DFT results

LuScO2 in R-3m, no. 166
functional: DFT-HSE06
formation energy: -3.03 eV/atom

RuZnO4 in P2/c, no. 13
functional: DFT-r2SCAN
formation energy: -1.14 eV/atom

Mg2Zn4Se5Te in Cm, no. 8
functional: OFR2
remark: doubtful: it includes the strain energy of another functional's geometry
formation energy: -0.86 eV/atom

Mg2Rh5B4 in Fmmm, no. 69
functional: DFT-HSE06
formation energy: -0.58 eV/atom

Ru3Co5Ni2 in Cm, no. 8
functional: DFT-PBEsol
formation energy: 0.11 eV/atom

Rh2Si in Pnma, no. 62
functional: DFT (LDA)
remark: doubtful: it includes the strain energy of another functional's geometry
formation energy: -0.75 eV/atom

HgSn3SbAs in P21/m
functional: r2SCAN+SOC
remark: doubtful: it includes the strain energy of another functional's geometry
formation energy: 0.05 eV/atom

AlSiO3 in P-31m, no. 162
functional: DFT-PBEsol
formation energy: -2.81 eV/atom

Rh4NiIn5 in P4/mmm, no. 123
functional: DFT-r2SCAN
formation energy: -0.43 eV/atom

BaSrLa2Ti4O12 in I4/mmm
functional: SevenNet-0 (machine-learned potential)
formation energy: -3.23 eV/atom

In2TeS5 in P1
functional: DFT-PBEsol
formation energy: -0.27 eV/atom

Cu3AgO4 in Pmmm, no. 47
functional: DFT-PBEsol
formation energy: -0.47 eV/atom

LaCu2InGe in P4/nmm, no. 129
functional: GAM
remark: doubtful: it includes the strain energy of another functional's geometry
formation energy: -0.24 eV/atom

ZrTiS2Se2 in Cm, no. 8
functional: optB86b-vdW
remark: doubtful: it includes the strain energy of another functional's geometry
formation energy: -1.41 eV/atom

V5Al2 in C2/m, no. 12
functional: DFT-HSE06
remark: doubtful: it includes the strain energy of another functional's geometry
formation energy: -0.23 eV/atom

Nb5Ru in P4/mmm, no. 123
functional: PET-OMat-S (machine-learned potential)
formation energy: -0.12 eV/atom

Y3NiAl3Ge2 in P-62m, no. 189
functional: PET-OMat-S (machine-learned potential)
formation energy: -0.78 eV/atom

IrRh2Al4 in Cmmm
functional: DFT-PBEsol
formation energy: -0.88 eV/atom

BaLaAu2Zn2 in P-3m1, no. 164
functional: MACE-MPA-0 (machine-learned potential)
formation energy: -0.62 eV/atom

K3RbCu2Au2Cl4Br8 in P-4m2, no. 115
functional: DFT-r2SCAN
formation energy: -1.17 eV/atom

Hf2Zr4S3 in P-1, no. 2
functional: N12
formation energy: -1.05 eV/atom

Ag7Al3 in P-1, no. 2
functional: PET-MAD-S 1.6 (machine-learned potential)
formation energy: -0.02 eV/atom

LaC8 in P6/mmm, no. 191
functional: PET-MAD-S 1.6 (machine-learned potential)
formation energy: -0.02 eV/atom

Mn5Ga6 in Immm, no. 71
functional: r2SCAN+rVV10
remark: doubtful: it includes the strain energy of another functional's geometry
formation energy: -0.20 eV/atom